DFT results

Q: What does HSE06 ΔSCF on r2SCAN+rVV10 geometries give for a surface Hf atom (bonded to 6 O, and to F of the adsorbate; 1.3 Å below the adsorbate-free surface's top heavy atom; one of 2 alike) beside intact adsorbed WF6 on bare monoclinic HfO2(-111) (coverage 0.76 per nm²) (remark: its lab check passed, but had no case like this; its calibration, in a metal, may not carry over; at best metastable, as a reacted form is lower; less sure for a transition metal in a compound)?
A: The Hf 4f7/2 core ionization energy (relative to the vacuum level of the surface with no adsorbate, calibrated using one experimental peak) is 21.72 eV.

Q: What does PBEsol ΔSCF on r2SCAN+rVV10 geometries give for a Hf atom (in C6H19BHfN3O2; bonded to 3 N and O, and to O of the surface) of the adsorbed product of the step B-O-H* + Hf(NMe2)4 → B-O-Hf(NMe2)3* + HNMe2 (earlier: BCl3 binds at O-H and loses Cl as HCl, then H2O replaces the grafted group's Cl with OH, releasing HCl (twice)) on (101)-oriented α-cristobalite SiO2 with a single-silanol surface concentration of 4.9 × 10¹⁴ cm⁻² (at a coverage of 0.61/nm²) (remark: its lab check passed, but had no case like this; its calibration, in a metal, may not carry over; the product may have lower forms; less sure for a transition metal in a compound)?
A: The Hf 4f7/2 core ionization energy (relative to the vacuum level of the surface with no adsorbate, calibrated using one experimental peak) is 20.54 eV.